- Ag₂Ga₂SeSTe₂ (No. 5): PBE0+SOC volume 27 Å³/atom
- MgCu₂SiS₂Se₂ (No. 5): PET-OMAD-S (machine-learned potential) volume 20 Å³/atom